At the r²SCAN level, ZnLi$_6$Ge$_2$ [C2/m] shows a computed band gap of 0.00 eV.
At the r²SCAN level, Cu$_2$B$_2$SeS$_3$ [C2] shows a formation energy of -0.38 eV/atom.